First-principles data

* acid hydrolysis of the Si–F bond in SiH3-F by aqueous H3O⁺, associative pathway, 3 additional explicit waters, etchant concentration 1 mol/L: ωB97M-V/C-PCM//B3LYP-D4 (remark: this method missed its lab check; the change with temperature is unreliable; probably too high, as the hydronium must stay beside the bond) lg(k/s⁻¹) per bond from Eyring theory at 80 °C and c(etchant) = 1 mol/L 0.7, lg(k/s⁻¹) per bond from Eyring theory at 160 °C and c(etchant) = 1 mol/L 1.6
* the aqueous cleavage of the Si-N bond of Si(NH2)2F-NH2 (a cluster model of silicon nitride) by H3PO4, 3 further explicit waters, etchant at 1 mol/L, associative path: LC-ωPBE-D3(BJ)/SMD//B3LYP-D4 (remark: this method missed its lab check; the change with temperature is unreliable; ωB97M-V's Si-N barriers are far below those from measured etch rates) lg(k/s⁻¹) per bond from Eyring theory at 80 °C and c(etchant) = 1 mol/L 5.7, lg(k/s⁻¹) per bond from Eyring theory at 160 °C and c(etchant) = 1 mol/L 7.3